RbSrSb (001) surface [P4/nmm] by r2SCAN meta-GGA → surface energy σ 0.18 J/m^2
Cs₂HgGe (310) surface [Cmcm] by r2SCAN meta-GGA → surface energy σ 0.24 J/m^2
GaAlP₂ [P6₃mc], carriers: holes by a model fitted to full electron-phonon transport (PBEsol, on bands fitted to HSE06's, with spin-orbit coupling) → p-type PF_max (averaged over directions, model fitted to full electron-phonon matrix elements) 15 μW/(cm K²)
Cs₄Hg₃Zn₃Si₂Se₁₂ [C2/c], temperature: 300 by Boltzmann equation in PET-MAD, on a structure that the potential relaxed and DFT didn't → average lattice thermal conductivity at room temperature from the Boltzmann transport equation with a machine-learned potential 0.33 W/(m K), maximum directional lattice thermal conductivity κ_lat at room temperature (BTE with MLIP force constants) 0.38 W/(m K), lowest principal lattice thermal conductivity (LTC) at room temperature from a phonon BTE calculation with a machine learning potential (MLP) 0.27 W/(m K), max-to-min anisotropy ratio of the phonon thermal conductivity at room temperature from BTE calculations with a machine-learned force field 1.44, average isotopically pure lattice thermal conductivity at room temperature (BTE, machine-learning potential) 0.34 W/(m K), mean frequency-normalised phonon linewidth at room temperature from MLIP-based Boltzmann transport 5.39 %
Nb₃V₅O₂₀ [P4/n] by r²SCAN+U → elastic shear modulus 41 GPa, E-modulus 92 GPa
YMgGe [I4/mmm] by r2SCAN meta-GGA → formation energy per atom -0.75 eV atom⁻¹
Dy₂O₃ [P3̄m1] by r2SCAN meta-GGA → ρ_calc 9.19 g/cm3, signed distance to the hull of all other phases (positive above) 46 meV atom⁻¹; vs experiment: Dy2O3 (bcc, Ia-3): density 8.15 g/cm³
CaBeGe [P6₃/mmc] by r2SCAN meta-GGA → ρ_calc 3.48 g/cm3, signed distance to the hull of all other phases (positive above) 7 meV atom⁻¹, atomisation energy per atom 3.76 eV atom⁻¹, total DOS at the Fermi energy 0.19 per eV per atom
Ba₂CdTaO₆ [Fm3̄m] by r²SCAN+D3 → ρ_calc 7.57 g/cm3, signed distance to the hull of all other phases (positive above) 80 meV atom⁻¹, total DOS at the Fermi energy 0.43 per eV per atom
BaCaSn₆ (112) surface [P4/mmm] by DFT-LDA → vacuum work function 3.66 eV
BaSrHgGe [F-43m], start: HSE06 by G₀W₀@HSE06 → min. E_g^dir (G0W0, HSE06 start) 0.69 eV, G0W0 offset of the lowest direct gap above the band gap (HSE06 starting point) 0.45 eV
Ga₄AlAs₅ [I4̄] by r2SCAN meta-GGA → elastic shear modulus 47 GPa, E-modulus 116 GPa
La₂O₂(CO₃) [Cmcm] by r2SCAN meta-GGA → elastic shear modulus 45 GPa, E-modulus 118 GPa
LiBaIrF₆ [P2₁/c] by r2SCAN meta-GGA → ρ_calc 5.96 g/cm3, atomisation energy per atom 4.61 eV atom⁻¹
HgGeS [Pmn2₁] by r²SCAN+rVV10 → volume 24.5 Å^3/atom
HfTaB₂ [Amm2], spin-orbit: if heavy by the Boltzmann equation for a metal (on r²SCAN's electron-phonon coupling, with PBEsol's spin-orbit correction) → resistivity due to phonon scattering at room temperature, calculated with the r2SCAN functional and any correction for spin-orbit interaction 12.81 μΩ-cm, electrical resistivity due to phonon scattering at room temperature in the direction of highest conductivity (r²SCAN plus any spin-orbit coupling correction) 6.88 μΩ-cm, r2SCAN electrical resistivity anisotropy ratio (max/min, including any SOC correction) 3.59, electron mean free path λ at room temperature (r2SCAN, with any SOC correction) 10.0 nm, Drude momentum relaxation time of electrons at room temperature in r2SCAN, with any spin-orbit coupling correction included 15.1 fs, 300 K resistivity of 8-nm-wide square nanowires from r2SCAN, corrected for spin-orbit interaction where applicable 12.8 μΩ-cm
wurtzite InN by r²SCAN+rVV10 → ρ_calc 6.92 g/cm3, signed distance to the hull of all other phases (positive above) -128 meV atom⁻¹, atomisation energy per atom 3.87 eV atom⁻¹; vs experiment: density 6810 kg/m³ (wurtzite, 300 K), cohesive energy 3.86 eV per atom (heats of formation)
KBe₂AlO₄ [P3̄m1] by r2SCAN meta-GGA → elastic shear modulus 119 GPa, E-modulus 289 GPa
thiospinel ZnCo₂S₄ (100) surface, spin-unpolarized by r2SCAN meta-GGA → surface energy σ 0.96 J/m^2
Hf7ZrO16 [P1] by the Bethe-Salpeter equation for an X-ray absorption spectrum (on r²SCAN's bands) (remark: at one of O's 16 sites) → BSE absorption cross-section at the first O K-edge peak 1.69 Mb
Mn₅Fe₃Si₁₆ [Cm] by r2SCAN meta-GGA → elastic shear modulus 127 GPa, E-modulus 305 GPa
Li2Zr7S9 [P-3m1] by r2SCAN meta-GGA → computed electronic band gap 0.00 eV
alpha-BiTaO₄ by HSE06 hybrid DFT → computed electronic band gap 4.54 eV; vs experiment: BiTaO4 (phase not stated): band gap 2.7 eV
K2Nd3Te2Se2S [R3m] by r²SCAN+rVV10, for the best-conducting or the mean polarisation → ħω at interband Im ε = 1 (best-conducting or mean polarization) 1.66 eV, lowest plasmon excitation energy (polarization-averaged or polarized along the best-conducting direction) 0.99 eV
ScZrTiB6 [P6mm], spin-orbit: if heavy by r2SCAN meta-GGA → 300 K resistivity of 8-nm-wide square nanowires from r2SCAN, corrected for spin-orbit interaction where applicable 22.7 μΩ-cm
HfCoAs [F-43m] by HSE06 hybrid DFT → computed electronic band gap 1.80 eV
TiVTc₂ [Fm3̄m], spin-orbit: if heavy by r2SCAN meta-GGA → 300 K resistivity of 8-nm-wide square nanowires from r2SCAN, corrected for spin-orbit interaction where applicable 18.2 μΩ-cm
GaSiSe [R3̄m], temperature: 300 by r²SCAN+rVV10 → lattice thermal conductivity along the most conductive direction at room temperature (dispersion-corrected r2SCAN) 34.7 W/(m K), isotopically pure average lattice thermal conductivity at room temperature (r2SCAN, BTE) 26.20 W/(m K), fractional four-phonon contribution to the inverse lifetime of heat-carrying phonons at room temperature from Boltzmann transport theory at the r2SCAN level 10.5 %, phonon mean free path at 50% cumulative lattice thermal conductivity at room temperature (BTE, r2SCAN) 169.4 nm, aa component of the lattice thermal conductivity tensor at room temperature (BTE with r2SCAN force constants) 34.74 W/(m K), b-axis lattice thermal conductivity at room temperature from the Boltzmann transport equation with r2SCAN 34.74 W/(m K)
ScGaNb₂O₈ (401̄) surface [Cm] by r2SCAN meta-GGA → surface energy σ 0.86 J/m^2
Cu5Be7 [R-3m] by r2SCAN meta-GGA → ρ_calc 5.70 g/cm3, atomisation energy per atom 3.95 eV atom⁻¹, total DOS at the Fermi energy 0.193 per eV per atom
Ca₃SbBO₃ [P6₃/mmc] by r2SCAN meta-GGA → incompressibility 67 GPa
BaSrZn₄P₄ [P3̄m1], carriers: electrons by full matrix elements in PBEsol, on HSE06's bands → mobility of electrons from a full-matrix-element calculation 65 cm² V⁻¹ s⁻¹